formula, symmetry, case, theory, result
spinel ZnIn₂O₄, Fd-3m, under uniaxial strain of -1.2% in the [001] direction, HSE06@PBE, theoretical smallest direct gap 2.650 eV
CdZn₃Te₄, P-43m, -, MACE-MPA-0 (machine-learned potential), volume 31.5 Å³/atom
V₂CN, P4/mmm, -, PBE, density 5.996 g/cm³; mean distance to the nearest neighbour 2.065 Å; lattice constant a 2.920 Å; lattice constant c 4.153 Å; mean distance from the V site to its 6 nearest neighbours 2.069 Å
Li2P3, C2/m, at 4.5 GPa, PBE+D3(BJ), lattice constant a 5.679 Å; lattice constant b 14.89 Å; lattice constant c 4.233 Å; density 2.161 g/cm³; mean distance to the nearest neighbour 2.214 Å; shortest distance from Li to its first shell of neighbours 2.257 Å